Hf3Ni2CuAl3 (P-62m)
functional: r²SCAN
volume-normalised absorption cross-section of a small spherical particle in water over 400–700 nm: 12 μm²/μm³
volume-normalised absorption cross-section of a small spherical particle in water over 700–1350 nm: 4.1 μm²/μm³

Y2RhSi (Amm2)
functional: r²SCAN
volume-normalised absorption cross-section of a small spherical particle in water over 400–700 nm: 20 μm²/μm³
volume-normalised absorption cross-section of a small spherical particle in water over 700–1350 nm: 4.7 μm²/μm³

CuAgSn4 (C2/c)
functional: r²SCAN
volume-normalised absorption cross-section of a small spherical particle in water over 400–700 nm: 8.4 μm²/μm³
volume-normalised absorption cross-section of a small spherical particle in water over 700–1350 nm: 2.1 μm²/μm³

Hf2IrN2 (I4/mmm)
functional: r²SCAN
volume-normalised absorption cross-section of a small spherical particle in water over 400–700 nm: 14 μm²/μm³
volume-normalised absorption cross-section of a small spherical particle in water over 700–1350 nm: 9.7 μm²/μm³

CePa8 (I4/mmm)
functional: r²SCAN
volume-normalised absorption cross-section of a small spherical particle in water over 400–700 nm: 8.1 μm²/μm³
volume-normalised absorption cross-section of a small spherical particle in water over 700–1350 nm: 2.4 μm²/μm³

LuGa (Cmcm)
functional: r²SCAN
volume-normalised absorption cross-section of a small spherical particle in water over 400–700 nm: 21 μm²/μm³
volume-normalised absorption cross-section of a small spherical particle in water over 700–1350 nm: 6.6 μm²/μm³

Cu2ZnAl (P4/mmm)
functional: r²SCAN
volume-normalised absorption cross-section of a small spherical particle in water over 400–700 nm: 11 μm²/μm³
volume-normalised absorption cross-section of a small spherical particle in water over 700–1350 nm: 6.0 μm²/μm³

Mg6In5Bi (Cmmm)
functional: r²SCAN
volume-normalised absorption cross-section of a small spherical particle in water over 400–700 nm: 7.5 μm²/μm³
volume-normalised absorption cross-section of a small spherical particle in water over 700–1350 nm: 2.5 μm²/μm³

Y3Co2Si7 (Amm2)
functional: r²SCAN
volume-normalised absorption cross-section of a small spherical particle in water over 400–700 nm: 12 μm²/μm³
volume-normalised absorption cross-section of a small spherical particle in water over 700–1350 nm: 5.6 μm²/μm³

Ba2Pt4CuSb3 (P-4m2)
functional: r²SCAN
volume-normalised absorption cross-section of a small spherical particle in water over 400–700 nm: 21 μm²/μm³
volume-normalised absorption cross-section of a small spherical particle in water over 700–1350 nm: 8.5 μm²/μm³

La2Ni4InSi3 (P-4m2)
functional: r²SCAN
volume-normalised absorption cross-section of a small spherical particle in water over 400–700 nm: 20 μm²/μm³
volume-normalised absorption cross-section of a small spherical particle in water over 700–1350 nm: 7.8 μm²/μm³

TaV2C2 (R-3m)
functional: r²SCAN
volume-normalised absorption cross-section of a small spherical particle in water over 400–700 nm: 13 μm²/μm³
volume-normalised absorption cross-section of a small spherical particle in water over 700–1350 nm: 5.1 μm²/μm³

La2Rh (Pnma)
functional: r²SCAN
volume-normalised absorption cross-section of a small spherical particle in water over 400–700 nm: 15 μm²/μm³
volume-normalised absorption cross-section of a small spherical particle in water over 700–1350 nm: 6.0 μm²/μm³

Zr10Bi7 (P-31m)
functional: r²SCAN
volume-normalised absorption cross-section of a small spherical particle in water over 400–700 nm: 15 μm²/μm³
volume-normalised absorption cross-section of a small spherical particle in water over 700–1350 nm: 5.0 μm²/μm³

Pt6Bi2P (C2/m)
functional: r²SCAN
volume-normalised absorption cross-section of a small spherical particle in water over 400–700 nm: 12 μm²/μm³
volume-normalised absorption cross-section of a small spherical particle in water over 700–1350 nm: 4.4 μm²/μm³

Sr2PtCu2 (Immm)
functional: r²SCAN
volume-normalised absorption cross-section of a small spherical particle in water over 400–700 nm: 22 μm²/μm³
volume-normalised absorption cross-section of a small spherical particle in water over 700–1350 nm: 9.1 μm²/μm³